Calculations on the gas-phase reaction Zr(iBu)(NMe2)3 → ZrH(NMe2)3 + Me2C=CH2 with transition-state theory on r2SCAN-D4//PBE0-D3(BJ) (remark: not checked against measurements) yield a base-10 logarithm of the high-pressure limiting rate constant (in s⁻¹) at 200 °C of 0.2, a base-10 logarithm of the high-pressure limiting rate constant (in s⁻¹) at 300 °C of 2.4 and a base-10 logarithm of the high-pressure limiting rate constant (in s⁻¹) at 400 °C of 4.1.
Calculations on the recoil ejection of S from the surface of bare zinc-blende ZnS(110) (S bonded to 3 Zn atoms of the slab and 0.01 Å lower than the highest atom, initial velocity along the outward normal, 1.22 nm² supercell, T = 0 K) with DFT-r2SCAN yield a mean length of its S-Zn bonds to the surface (before the kick) of 2.27 Å, an initial Bader charge of the S recoil atom of -0.88 e and an average QTAIM charge of the Zn atoms directly bonded to it before the impulse of 0.91 e.
With DFT-PBEsol, we obtain for the band of the C-H stretch of CH3 bonded to O (mixed with the antisymmetric C-H stretch of CH3 bonded to O; one mode per cell) at the reacting site after the step N-H* + Hf(OMe)4 → N-Hf(OMe)3* + MeOH on β-Si₃N₄(0001) covered with NH₂ (6.0 nm⁻²) and NH (6.0 nm⁻²) (lateral cell size 1.5 nm²) (remark: such values missed their lab check in r2SCAN+rVV10; the product may have lower forms) an ω_harm of 2905 cm^-1.
With ωB97M-V//ωB97X-D3(BJ), we obtain for the electron-impact fragmentation of SbO₂Br gas into the cation SbOBr⁺ and the atomic anion O⁻ (remark: not checked against measurements; unsure, as CCSD(T) disagrees) a reaction threshold energy from thermochemistry at 0 K of 10.34 eV.
Calculations on non-defect Ga-O bond near the interface of a-InGa₃Zn₂O₈ covered by a-Al₂O₃ (1.3 Å into the amorphous Al2O3 from interface 1, total charge 0, reaction: among the atoms of Ga-O + H2, a step that breaks H-H and forms O-H and Al-H) with DFT-HSE06 (remark: one path at one site in one model; not checked against measurements) yield a reaction energy, ΔE of 0.90 eV.
Calculations on Ti–ligand bond scission in Ti(CH₃C(CH₂)CH₃)Cl₃* giving TiCl₃* + CH₃C(CH₂)CH₃* over Al-terminated Al₃Ti(110) with r2SCAN+rVV10//rev-vdW-DF2 (remark: the same calculation in rev-vdW-DF2 missed its lab check; may include the slab's own magnetism; the barrier may be far too high, as the path may not begin at the reactant's lowest pose) yield an activation barrier relative to the adsorbed reactant of 0.45 eV.
With ωB97M-V//ωB97X-D3(BJ), we obtain for the gas-phase ligand-exchange reaction HfF₄ + BH₃ → HfHF₃ + BH₂F (remark: not checked against measurements) a H(products) − H(reactants) at 298 K of 62.4 kJ mol⁻¹, a Gibbs free energy of reaction at 100 °C and 1 bar of 53.2 kJ mol⁻¹, a Gibbs free energy of reaction at 200 °C and 1 bar of 50.9 kJ mol⁻¹, a Gibbs free energy of reaction at 300 °C and 1 bar of 48.6 kJ mol⁻¹ and a Gibbs free energy of reaction at 400 °C and 1 bar of 46.4 kJ mol⁻¹.
Calculations on the transition state for the gas-phase protolysis reaction MoO₂Cl₂ + CH₃OH → MoO₂(CH₃O)Cl + HCl (singlet pathway) with ωB97X-D3(BJ) yield a distance between the H and Cl atoms of the bond being made of 1.47 Å and a MBO(H···Cl) for the bond being formed of 0.62.
Calculations on gaseous WF6(NMe3) (name: hexafluoro(trimethylamine)tungsten) with ωB97M-V//ωB97X-D3(BJ) yield a N 2p AO contribution to the ionized MO (vertical ionization) of 51 %, a H 1s AO contribution to the ionized MO (vertical ionization) of 18 %, a F 2p AO contribution to the ionized MO (vertical ionization) of 10 %, a C 2p AO contribution to the ionized MO (vertical ionization) of 10 %, a W 5d AO contribution to the ionized MO (vertical ionization) of 6 % and a r_rms of the orbital vacated on vertical ionisation of 1.8 Å.
Calculations on an isolated B⁰–Pb⁰ atom pair (lowest electronic state found, unrestricted calculation) with scalar-relativistic r2SCAN yield an expectation value of the S² operator with the atoms 1.1 Å apart of 0.76, an expectation value of the S² operator with the atoms 1.2 Å apart of 0.76, an expectation value of the S² operator with the atoms 1.3 Å apart of 0.76, an expectation value of the S² operator with the atoms 1.4 Å apart of 0.76, an expectation value of the S² operator with the atoms 1.5 Å apart of 0.76 and an expectation value of the S² operator with the atoms 1.6 Å apart of 0.76.
Calculations on gaseous CdCl2⁻ (doublet, anion of: cadmium dichloride) with ωB97X-D3(BJ) yield a harmonic vibrational wavenumber (mode 1 of 3, in increasing order) of 73 cm^-1, a harmonic vibrational wavenumber (mode 2 of 3, in increasing order) of 244 cm^-1 and a harmonic vibrational wavenumber (mode 3 of 3, in increasing order) of 254 cm^-1.
With CCSD(T)//ωB97X-D3(BJ), we obtain for the bimolecular gas-phase abstraction step H + WOF₄ → WOF₃ + HF (remark: the same calculation in ωB97M-V missed its lab check on activation energies; a large T1 diagnostic; strong spin-orbit coupling is left out; its basis overbinds saddles with such heavy atoms, so the barrier is probably too low) a ΔH‡ (298 K, doublet path, vs. separated reactants) of 95.5 kJ mol⁻¹.
With HSE06 + transition-state theory with a kT/h prefactor, we obtain for near-interfacial V_O in an amorphous HfO₂/InGaZn₄O₇ bilayer, both layers amorphous (0.9 Å into the amorphous InGaZn4O7 from interface 2, total charge +1, reaction: H in the O vacancy → the vacancy + H on a nearby anion) (remark: one path at one site in one model; not checked against measurements) a common logarithm of the forward rate coefficient in s⁻¹, with zero-point correction, at 125 °C of -0.9, a common logarithm of the forward rate coefficient in s⁻¹, with zero-point correction, at 400 °C of 5.0, a log10 of the ZPE-corrected reverse rate constant in s⁻¹ at 125 °C of -1.7 and a log10 of the ZPE-corrected reverse rate constant in s⁻¹ at 400 °C of 4.5.
Calculations on gaseous B(NH3) (name: ammineboron) with ωB97M-V//ωB97X-D3(BJ) yield a contribution of boron 2s atomic orbitals to the molecular orbital holding the excess electron in the dissociated anion of 56 %, a contribution of boron 2p atomic orbitals to the molecular orbital holding the excess electron in the dissociated anion of 29 %, a contribution of hydrogen 1s atomic orbitals to the molecular orbital holding the excess electron in the dissociated anion of 4 %, a proportion of the fragmented anion's extra-electron orbital not accounted for by shells occupied in the isolated atoms of 8 % and an RMS radius of the excess-electron orbital in the fragmented anion of 1.5 Å.
Calculations on aqueous [Ga(NH3)(OH)(H2O)4]²⁺ (octahedral, singlet) with ωB97M-V/SMD//B3LYP-D4 with no outer waters yield a Wiberg index of the gallium–ammine bond of 0.46, a Ga–hydroxido Wiberg BO of 0.68, a smallest Wiberg bond order among the Ga–OH2 bonds of 0.34 and a max Wiberg BO for Ga–aqua bonds of 0.35.
With DFT-r2SCAN, we obtain for a Ga atom (bonded to 5 O; 3.93 Å from the defect) at interstitial H (charge +1; as a hydroxyl; nearest metals Zn at 2.3 Å, Zn at 2.3 Å, In at 2.6 Å, Ga at 2.8 Å and In at 3.0 Å) in amorphous phase of In-Ga-Zn-O with 2:1:1 cation stoichiometry (remark: such values missed their lab check; a learned potential made the glass) a ⁷¹Ga quadrupole coupling constant (C_Q) of 11.9 MHz and a quadrupolar asymmetry parameter ηQ of 0.13.
With PBEsol ΔSCF on r2SCAN+rVV10 geometries, we obtain for a surface Ni atom (bonded to 6 Al and 4 Ni, and to Cl of the adsorbate; 0.2 Å below the adsorbate-free surface's top heavy atom; one of 2 alike) beside reacted SOCl2 (split into OS (on Al and Ni) and 2 × Cl (on Al and Ni)) on pristine NiAl(110) (coverage 1.08 × 10¹⁴ cm⁻²) (remark: its lab check passed, but had no case like this; other products may be lower) a Ni 2p3/2 core-level binding energy relative to EF (calibrated against one experimental peak) of 852.52 eV and a XPS chemical shift of Ni 2p3/2 from the substrate component of -0.35 eV.
With DFT-HSE06, we obtain for the N_O defect in a-In-Ga-Zn-O with a cation ratio of In:Ga:Zn = 3:1:2 (on the site of a host O formerly bound to In (2.10 Å), In (2.18 Å), In (2.21 Å) and In (2.27 Å)) (remark: a learned potential made the glass; not checked against measurements, and a related check on crystals missed; one site in one model) a ΔE_rxn of O vacancy filling (½N₂ reference, charge 0 → -1, EF = EC, negative when favored) of 0.40 eV and a ΔE_rxn of O vacancy filling (½N₂ reference, charge +2 → -1, EF = EC, negative when favored) of 0.78 eV.
With DFT-r2SCAN, we obtain for a Zn atom (bonded to 4 O; 3.24 Å from the defect) at interstitial H (charge -1; as H on metal; nearest metals Zn at 1.6 Å, Zn at 1.7 Å, Zn at 2.2 Å, Zn at 2.8 Å and Zn at 3.2 Å) in amorphous Ga-Zn-O with Ga:Zn = 1:5 (remark: such values missed their lab check; a learned potential made the glass; usually not the lowest form at this charge; includes a lasting rearrangement of the glass) a ⁶⁷Zn C_Q of -10.2 MHz and a quadrupolar asymmetry parameter ηQ of 0.67.
With r2SCAN+rVV10, we obtain for an inhibitor layer of aniline (bound by aniline + OH* → C6H6N* + H2O) on hydroxyl-covered hexagonal La₂O₃(0001) (OH coverage 10.0 nm⁻²) (lateral cell area: 1.20 nm²) (remark: this method missed its lab check on layers' densities and losses; sensitive to the site; the full layer is unfavourable at 200 °C and 100 Pa; the slab has a lower form) a stepwise reaction energy per added molecule for a coverage increase from 2.5 to 3.3 molecules/nm² of 0.69 eV and a stepwise reaction energy per added molecule for a coverage increase from 3.3 to 4.2 molecules/nm² of 1.17 eV.
Calculations on a Zn atom (bonded to 4 O; 2.06 Å from the defect) at an O vacancy holding one H (charge +1; as H on metal; the missing O was bonded to 4 Zn; nearest metals Zn at 2.1 Å, Zn at 2.3 Å, Zn at 2.4 Å, Zn at 2.6 Å and Zn at 3.3 Å) in amorphous phase of In-Ga-Zn-O with 1:1:4 cation stoichiometry with HSE06 on r2SCAN geometries (remark: such values missed their lab check; a learned potential made the glass; includes a lasting rearrangement of the glass) yield a ⁶⁷Zn C_Q of 21.8 MHz.
Calculations on a Ga atom (neighbours O at 1.81, 1.85, 1.87 and 1.90 Å; nearest metal Ga at 3.19 Å; 6.79 Å from the defect) at an O vacancy holding one H (charge 0; as H on metal; the missing O was bonded to 1 In, 2 Ga and 1 Zn; nearest metals Ga at 1.8 Å, Zn at 2.1 Å, In at 2.3 Å, Ga at 2.5 Å and Ga at 3.5 Å) in amorphous phase of In-Ga-Zn-O with 1:4:1 cation stoichiometry with LAK on r2SCAN geometries (remark: a learned potential made the glass; it may ionize in a larger cell; this form is never the stable one in HSE06) yield a spin-up minus spin-down s-electron count in the atomic PAW sphere of 0.010 electrons, an α minus β p-electron population in the atom's PAW sphere of 0.005 electrons and a l = 2 spin population in the atom's PAW augmentation sphere of 0.001 electrons.
With PBEsol + Landauer transport, we obtain for an hcp Ru bicrystal boundary of symmetric tilt type, GB plane (10-13), tilt axis [1-210] (remark: the same calculation in r2SCAN missed its lab check) an area-specific resistance of 0.320 fΩ m², a R̄ of 35.8 % and a Landauer conductance per unit cross-sectional area of 1.121 ×10¹⁵ S/m².
With HSE06 on r2SCAN geometries, we obtain for a Ga atom (bonded to 5 O; 3.19 Å from the defect) at an O vacancy holding two H (charge 0; as two H on metals; the missing O was bonded to 2 In and 1 Ga; nearest metals Ga at 1.9 Å, In at 2.1 Å, In at 2.2 Å, Ga at 3.6 Å and In at 3.7 Å) in amorphous In-Ga-O with In:Ga = 1:1 (remark: such values missed their lab check; a learned potential made the glass) a ⁷¹Ga quadrupole coupling constant (C_Q) of 10.5 MHz.